Simulation summary

- first-order saddle point for formation of SiCl(CH<sub>2</sub>)(CH<sub>3</sub>)<sub>2</sub> and OH from SiCl(CH<sub>3</sub>)<sub>3</sub> and atomic O via gas-phase abstraction, triplet path: ωB97X-D3(BJ) d(C–H) of the breaking bond 1.30 Å, Mayer bond order for the C-H bond being cleaved 0.55, forming O–H bond length 1.23 Å, Mayer bond order (MBO) of the O–H bond being formed 0.49
- gaseous RuO(CH2CHCHCH2)(CO)2: PBE0-D3(BJ)//ωB97X-D3(BJ) spin-splitting energy E(S = 1) − E(S = 0) 22.4 kJ/mol
- TiN(111), with a full layer of NH in the places of the next N, surface Ti atom (bonded to 3 N, and to 3 O of the adsorbate; 1.0 Å above the adsorbate-free surface's top heavy atom) beside intact adsorbed O3, coverage 1.08 per nm²: r²SCAN ΔSCF on r²SCAN+rVV10 geometries (remark: its lab check passed, but had no case like this; an idealized termination; its calibration, in a metal, may not carry over; at best metastable, as a reacted form is lower; a bond of the surface opens) Ti 2p3/2 binding energy (referenced to the Fermi level, calibrated to one measured line) 455.84 eV
- hydroxylated monoclinic HfO2(-111), with 2.3 terminal OH, 2.3 bridging OH and 2.3 H2O per nm², C atom (in C5HF6O2; bonded to 3 F and C; one of 2 alike) of reacted hexafluoroacetylacetone (enol) (split into C5HF6O2 (on Hf) and H (on O)), coverage 0.76 per nm²: PBEsol ΔSCF on r²SCAN+rVV10 geometries (remark: its lab check passed, but had no case like this; other products may be lower) C 1s BE (vs. E<sub>vac</sub> of the adsorbate-free surface, one-point calibration to experiment) 297.14 eV
- bare θ-TaN(0001), ending in Ta, surface Ta atom (bonded to 3 N, and to O of the adsorbate; level with the adsorbate-free surface's top heavy atom; one of 2 alike) beside reacted HCOOH (split into CH2O (on Ta) and O (on Ta)), coverage 1.12 per nm²: r²SCAN ΔSCF on r²SCAN+rVV10 geometries (remark: its lab check passed, but had no case like this; the surface is metastable, as it has a lower form; other products may be lower) binding energy offset of the tantalum 4f7/2 photoemission peak from the substrate's own peak -0.54 eV, initial-state Ta 4f7/2 chemical shift referenced to the substrate signal -0.14 eV, relaxation contribution to the Ta 4f7/2 chemical shift with respect to the substrate peak -0.40 eV
- reactant complex of the gas-phase protolysis MoH2Cp2 + HBr → MoHCp2Br + H2, singlet: r²SCAN-D4//ωB97X-D3(BJ) (remark: not checked against measurements) relative enthalpy at 298 K (vs. separated reactants) -38.9 kJ/mol
- gaseous Co(EtCp)F, name: (ethylcyclopentadienyl)fluorocobalt: G0W0@ωB97X-D3(BJ)//ωB97X-D3(BJ) (remark: not checked against measurements) IE of occupied level 13, numbered from the top with degenerate levels merged 12.7 eV, IE of occupied level 14, numbered from the top with degenerate levels merged 12.9 eV, IE of occupied level 15, numbered from the top with degenerate levels merged 13.0 eV, IE of occupied level 16, numbered from the top with degenerate levels merged 13.4 eV, IE of occupied level 17, numbered from the top with degenerate levels merged 13.5 eV, IE of occupied level 18, numbered from the top with degenerate levels merged 13.5 eV
- W adatom on Zn(0001): r²SCAN+rVV10 minimum adatom–Zn distance at the TS of the lowest-barrier hop 2.58 Å, adatom height at the transition state of the easiest hop, relative to the clean surface's outermost atom 1.95 Å, Bader charge at the transition state of the lowest-barrier hop 0.01 e, size of the adatom's Hirshfeld spin moment at the activated state of the easiest hop 3.43 μB
- zircon-type ZrSiO<sub>4</sub>, Br interstitial migration, path: the lowest for long-range travel along one line, charge +1: r2SCAN meta-GGA (remark: a rival form or path lies close; not checked against measurements) energy barrier to migration with the cell volume changed hydrostatically by -1.5% 0.387 eV, energy barrier to migration with the cell volume changed hydrostatically by +1.5% 0.232 eV, hopping barrier for (001) biaxial strain of -2% 0.596 eV, hopping barrier for (001) biaxial strain of +2% 0.090 eV, activation energy for migration in the most favorable orientation, uniaxially stressed along [100] to -1% strain 0.290 eV, activation energy for migration in the most favorable orientation, uniaxially stressed along [100] to +1% strain 0.169 eV
- wurtzite ZnO in P63mc, S on O's site, in its lowest form at each charge: HSE06 hybrid DFT (remark: not checked against measurements) ΔE<sub>f</sub> (q = 0) at a hydrostatic volume change ΔV/V<sub>0</sub> = -1.5% 169 meV, ΔE<sub>f</sub> (q = 0) at a hydrostatic volume change ΔV/V<sub>0</sub> = +1.5% -164 meV, ΔE<sub>form</sub> (-2% biaxial strain, (001) plane, q = 0) 220 meV, ΔE<sub>form</sub> (+2% biaxial strain, (001) plane, q = 0) -224 meV, strain-induced shift in formation energy for charge state q = 0, uniaxial stress along [100], ε = -1% 30 meV, strain-induced shift in formation energy for charge state q = 0, uniaxial stress along [100], ε = +1% -32 meV
- 4H-silicon carbide, vacancy-P pair (V<sub>C</sub>–P<sub>Si</sub>), on the hexagonal site of Si and the quasi-cubic site of C, net spin 1 μB at charge 0 and 0 μB at charge -1: DD-r²SCAN transition level ε(0/−) measured from the VBM 2.59 eV, transition level ε(0/−) measured down from the CBM 0.91 eV
- the reaction Pt(CH2CHCH2)2* → Pt(CH2CHCH2)(CH2CHCH)* + H* on Si-terminated PtSi(011) (axes b < a < c) precovered with 3.8 CH3 per nm², 1.58 nm² cell: harmonic transition-state theory on optB88-vdW//rev-vdW-DF2 (remark: the same calculation in rev-vdW-DF2 missed its lab check on clean surfaces' barriers; the barrier may be too high, as the path starts above the reactants' lowest state; the layer rearranges into a higher form than its reference, and a lower one may exist; the barrier may be too low, as DFT didn't follow the whole path; may be too fast, as any rise to the separated fragments isn't counted) log₁₀ of the reaction probability per gas-surface collision at 300 °C, without blocking by the layer 0.0